Computed values

- distorted cubic TaN(100) without adsorbates, surface Ta atom (bonded to 5 N, and to O of the adsorbate; 0.4 Å below the adsorbate-free surface's top heavy atom) beside intact adsorbed acetone, surface coverage 0.65 nm⁻²: RPBE ΔSCF on r2SCAN+rVV10 geometries (remark: its lab check passed, but had no case like this; the thin slab distorts; the surface is metastable, as it has a lower form; the slab is probably too thin, so it may be 0.4 eV off) XPS chemical shift of Ta 4f7/2 from the substrate component 0.11 eV